DFT results

With DFT (r2SCAN), we obtain for BaTl₂MoWO₈ in R3m, #160 (remark: doubtful: the cell and its end members may not have kept one structure) an E_mix (ref. BaTl₂Mo₂O₈ and BaTl₂W₂O₈, both R3̄m) of 0.129 meV per atom.

With r2SCAN+SOC, we obtain for YbAgIn₂ intermetallic in Cmcm, #63 an enthalpy of formation of -0.43 eV per atom.

Calculations on a (1 0 0) slab of Pb₃SnSe₄ (lead tin selenide) in I4/mmm, #139 (9.1 Å thick film) with BEEF-vdW yield an IP of 4.42 eV.

With DFT (r2SCAN), we obtain for a (101̄1) slab of Ca₄Ga₂Al intermetallic in R3̄m, #166 (4.4 Å thick film) a mean NN distance of 2.954 angstrom, a height difference between the highest and lowest nuclei in the film of 3.836 angstrom and a minimum atomic pair distance r_min of 2.897 angstrom.